Calculated properties

| crystal | space group | case | theory | remark | result |
|---|---|---|---|---|---|
| alpha-NiMoO4 | C2/m | biaxially strained by +2.4% in the (100) plane | SevenNet-l3i5 (machine-learned potential) | - | energy relative to the unstrained cell 7.144 meV/atom; mean in-plane stress, positive in tension 3.708 GPa |
| Nb2Co2In | P4/mbm | - | SevenNet-0 (machine-learned potential) | - | bulk modulus 165 GPa |
| Cu2CoCrO4 | P-3m1 | up-up-down magnetic order | HSE | - | magnetic moment 0.12 μB/atom |
| Nb3Mo2Al | P4/mmm | - | MACE-MPA-0 (machine-learned potential) | - | elastic constant C44 41.24 GPa; Poisson's ratio (Hill average) 0.353; longitudinal speed of sound in a polycrystal 5.690 km/s; transverse speed of sound in a polycrystal 2.715 km/s; elastic Debye temperature 354.6 K |
| SrIrPd | Imma | - | GGA-PBEsol | - | lowest optical phonon at the zone centre (negative if imaginary) 98.18 cm⁻¹ |
| Ruddlesden-Popper Ba2ZrO4 | I4/mmm | uniaxial ε_[001] = +3%, ε_⊥ = 0 | HSEsol | - | computed band gap 4.63 eV |
| SrSbAsO6 | P312 | +1.5% shear strain between [1-100] and [0001] | DD-RSH-CAM | - | computed band gap 6.90 eV |
| AgSbSeS | R3m | - | r²SCAN | doubtful: the gap is so narrow that the bands may be inverted | electron effective mass 0.21 m_e |